VPd6Al (space group Fm-3m), (100) surface by DFT-r2SCAN → specific surface energy 1.8 J/m^2
Sr2V3O9 (space group Cc, No. 9) by DFT-r2SCAN → modulus of rigidity (G) 40 GPa, elastic modulus 105 GPa
LiGaPo2 (space group I-42d), (102) surface by r²SCAN+rVV10 → specific surface energy 0.4 J/m^2
Nb2MoRu (space group Fm-3m) by Meep, on r²SCAN → contrast for dense lines and spaces on the mask 90.8 %, mask's best-focus shift between two pitches 13.8 nm
MgTa4VO12 (space group P1) by Boltzmann equation in r²SCAN+U → r2SCAN+U coherence fraction κ_C/(κ_P + κ_C) at 300 K 4.71 %, r2SCAN+U average phonon linewidth-to-frequency ratio at 300 K 1.8 %
scheelite-type calcium tungstate by DFT-HSE06 → calculated bandgap energy 5.7 eV
TiTaN (space group P4/nmm, No. 129) by DFT-PBEsol → incompressibility 250 GPa
half-Heusler TiPtGe by DFT-r2SCAN → clamped-ion permittivity ε_∞ computed with the r2SCAN functional 17.45
AlTi4N3 (space group P63/mmc) by r²SCAN+rVV10 → mass per unit volume 4.83 g/cm3, energy above the lowest-energy combination of other phases -24 meV/atom, cohesive energy (E_coh) 6.42 eV per atom, Fermi-level density of states 0.15 per eV per atom [measured: density = 4.6 g/cm³ (polycrystal, less than 1 vol% TiN)]
Zn2SiSe4 (space group I-42m, No. 121) by r²SCAN+rVV10 → r2SCAN Boltzmann-transport lattice thermal conductivity κ_l along the best-conducting direction at 300 K 10.01 W m⁻¹ K⁻¹
CaGeN2 (space group I-42d) by r²SCANh → static k value 14
Sc5O6 (space group C2/m) by isotropic Eliashberg theory in r²SCAN → T_c obtained from the isotropic Eliashberg equations with the r²SCAN functional 5.9 K
Nb13Pd3 (space group R-3m), spin-orbit: if heavy by DFT-r2SCAN → phonon-limited resistivity along the most conductive direction at 300 K 31.39 μΩ·cm, ratio of the resistivity along the least conductive direction to that along the most conductive 1.20, Ziman resistivity ρ_e-ph at T = 77 K (r²SCAN plus SOC correction, if any) 5.34 μΩ·cm, phonon-limited TCR at 300 K (r2SCAN, including any SOC correction) 0.363 % per K, τ_Drude (300 K, r2SCAN, SOC-corrected where applicable) 6.7 fs, ħω_p (r2SCAN, incl. any SOC correction) 4.56 eV
Sn3Te4 (space group R-3m, No. 166) by DFT-r2SCAN → cell volume per atom 33 A^3/atom
BeAl2SiN4 (space group Pmn21, No. 31) by DFT-HSE06 → calculated bandgap energy 6.4 eV
cubic strontium zirconate by PBE0 → net spin moment 0.0 μB per atom